Computed values

Crystal & Space group & Theory & V/N [Å³ per atom] \\
\hline
C5H4N2O3Se2 & P-1 & rVV10 & 11.8 \\
In3Ga2BP6 & P3m1 & r2SCAN meta-GGA & 21.5 \\